formula	system	theory	remark	mean nearest-neighbor distance of Ge [Å]	displacement of Ge from the lattice site [Å]	mean nearest-neighbor distance of the replaced atom in the undoped host [Å]
cubic BN (F-43m) with Ge on 1.56% of the B sites (1.3×10²¹ cm⁻³)	periodic array of neutral dopants, at the undoped r2SCAN lattice, site symmetry -43m	r²SCAN	not checked against measurements	1.757	0.00	1.563
GaP (F-43m) with Ge on 1.56% of the P sites (3.9×10²⁰ cm⁻³)	periodic array of neutral dopants, at the undoped r2SCAN lattice, site symmetry -43m	r²SCAN	not checked against measurements	2.390	0.00	2.361